Calculated properties

When TiSb3P (#6) ([010] axis strained uniaxially by +1%) is calculated with optPBE-vdW, the DOS within ~0.2 eV of E_F is 0.673 states/eV per atom, the E(ε) − E(0) is 0.740 meV atom⁻¹ and the uniaxial normal stress (compression negative) is 0.815 GPa.
When Pd8SeS (#81) ([100] axis strained uniaxially by +0.8%) is calculated with DFT (PBEsol), the DOS within ~0.2 eV of E_F is 0.485 states/eV per atom, the E(ε) − E(0) is 0.422 meV atom⁻¹ and the uniaxial normal stress (compression negative) is 1.108 GPa.
We ran r2SCAN-L on SbBSe (R-3m) (+4.5% biaxial strain in the (0001) plane) and found that its DOS within ~0.2 eV of E_F is 0.156 states/eV per atom.
When AgFe2SbTe4 (#121) is calculated with DFT (PBEsol) (remark: not the ground state), the DOS within ~0.2 eV of E_F is 1.027 states/eV per atom, the spin polarization near the Fermi level is -59.52 %, the arithmetic mean of the Voigt and Reuss shear moduli is 9.74 GPa, the Young's modulus (Voigt–Reuss–Hill average) is 27.04 GPa, the stiffness matrix element C11 is 50.48 GPa and the stiffness matrix element C12 is 35.47 GPa.
When Sr2Zn3Al5 (#115) ((110) plane strained biaxially by +3%) is calculated with DFT (r2SCAN), the DOS within ~0.2 eV of E_F is 0.350 states/eV per atom, the E(ε) − E(0) is 12.65 meV atom⁻¹ and the mean in-plane stress σ_∥ (positive = tensile) is 3.216 GPa.
We ran DFT (r2SCAN) on AuPb4P2 (#12) and found that its DOS within ~0.2 eV of E_F is 0.318 states/eV per atom.
When MAX-phase Ta2GaC is calculated with DFT (LDA), the DOS within ~0.2 eV of E_F is 0.390 states/eV per atom.
When MnPtCu2 (#123) (external pressure of 7.5 GPa) is calculated with HISS, the DOS within ~0.2 eV of E_F is 0.145 states/eV per atom, the spin polarization near the Fermi level is -4.80 % and the largest on-site spin moment is 4.382 Bohr magnetons.
We ran DFT (PBEsol) on TaAlCo3Ni (#160) and found that its DOS within ~0.2 eV of E_F is 1.204 states/eV per atom, its spin polarization near the Fermi level is -25.04 % and its largest on-site spin moment is 0.491 Bohr magnetons.
We ran LDA (VWN) on Hg2SnS2Te (#139) and found that its DOS within ~0.2 eV of E_F is 0.296 states/eV per atom.
We ran DFT (r2SCAN) on La6Co2Pd (#162) and found that its DOS within ~0.2 eV of E_F is 0.947 states/eV per atom, its arithmetic mean of the Voigt and Reuss shear moduli is 6.29 GPa, its Young's modulus (Voigt–Reuss–Hill average) is 17.16 GPa, its stiffness matrix element C11 is 41.07 GPa, its stiffness matrix element C12 is 20.45 GPa and its stiffness matrix element C13 is 10.98 GPa.
When Hf5Fe4Au (#123) (fixed Ti5Fe4Au cell) is calculated with DFT (r2SCAN), the DOS within ~0.2 eV of E_F is 0.370 states/eV per atom.